Simulation summary

- 1T-VSeS: SCAN+rVV10 electronic density of states near the Fermi level (within about 0.2 eV) 0.785 states/eV per atom, average Fermi velocity 2.881 10⁵ m/s
- ordered ScP0.8Sb0.2 in R-3m: vdW-DF2 electronic density of states near the Fermi level (within about 0.2 eV) 0.197 states/eV per atom
- SnZn7Ba2 in P-4m2: vdW-DF3-opt2 electronic density of states near the Fermi level (within about 0.2 eV) 0.641 states/eV per atom
- RuSi2 in P4/mmm: r²SCAN electronic density of states near the Fermi level (within about 0.2 eV) 0.259 states/eV per atom, average Fermi velocity 4.378 10⁵ m/s, G_VRH 111.7 GPa, polycrystalline Young's modulus (Hill) 280.0 GPa, second-order elastic constant C11 347.7 GPa, second-order elastic constant C12 78.61 GPa
- RhFeTi4 in P4/mmm: AM05+SOC electronic density of states near the Fermi level (within about 0.2 eV) 0.868 states/eV per atom
- CuZn3O in Pm-3m: BEEF-vdW electronic density of states near the Fermi level (within about 0.2 eV) 0.295 states/eV per atom
- MoTi4GeSi2 in Imm2: HISS electronic density of states near the Fermi level (within about 0.2 eV) 0.439 states/eV per atom
- Ti2Si in I4/mcm, on the lattice of V2Si: GGA-PBEsol electronic density of states near the Fermi level (within about 0.2 eV) 0.472 states/eV per atom
- B2 ZnLu in Pm-3m, -2.4% biaxial strain parallel to (001): r2SCAN+D3(BJ) electronic density of states near the Fermi level (within about 0.2 eV) 0.631 states/eV per atom, average Fermi velocity 5.113 10⁵ m/s
- Pd6YSb in P4/mmm: OFR2 electronic density of states near the Fermi level (within about 0.2 eV) 0.417 states/eV per atom
- WHf4N4 in I4/m: MS2 electronic density of states near the Fermi level (within about 0.2 eV) 0.174 states/eV per atom
- Li7Pt in Fm-3m: LDA (VWN) (remark: doubtful: the k-mesh, or the interpolation on it, may be too coarse) electronic density of states near the Fermi level (within about 0.2 eV) 0.356 states/eV per atom
- SnSc2Sb in Cmcm: GGA-PBEsol electronic density of states near the Fermi level (within about 0.2 eV) 0.386 states/eV per atom, G_VRH 35.16 GPa, polycrystalline Young's modulus (Hill) 90.90 GPa, Poisson's ratio (Voigt–Reuss–Hill average) 0.293, polycrystalline longitudinal sound velocity 4.561 km/s, transverse elastic wave velocity in the polycrystal 2.469 km/s
- Ba3SiAlSn2 in Imm2, on the lattice of Ba3GaAlSn2: r2SCAN+D3(BJ)-ATM+SOC electronic density of states near the Fermi level (within about 0.2 eV) 0.481 states/eV per atom
- InCoMn in I4mm: GGA-PBEsol electronic density of states near the Fermi level (within about 0.2 eV) 0.681 states/eV per atom, average Fermi velocity 3.148 10⁵ m/s, spin polarization near the Fermi level -35.32 %, G_VRH 58.81 GPa, polycrystalline Young's modulus (Hill) 152.6 GPa, second-order elastic constant C11 168.2 GPa
- InAlPt in P4/nmm, +1.5% uniaxial strain parallel to [100]: rev-vdW-DF2 electronic density of states near the Fermi level (within about 0.2 eV) 0.395 states/eV per atom, strain energy per atom 1.413 meV/atom, uniaxial stress σ (positive in tension) 1.405 GPa